At the r2SCAN with spin-orbit coupling, ΔSCF scaled to measurement level, langasite-type La$_{3}$Ga$_{5}$SnO$_{14}$ shows an A-band excitation energy of Bi(III) of 3.999 eV.
At the r2SCAN with spin-orbit coupling, ΔSCF scaled to measurement level, La$_{6}$Ga$_{11}$TaO$_{28}$ (C2, #5) shows an A-band excitation energy of Bi(III) of 4.06 eV.